DFT results

When Al_4 cluster on TiN(111) with O at 100% of the next-layer N sites (unreacted with the surface) is calculated with r2SCAN+rVV10 (remark: this method missed its lab check; a larger cell may hold a lower, longer shape; an idealized termination), the energy of the heaped or upright form less the flat-lying form is -0.44 eV.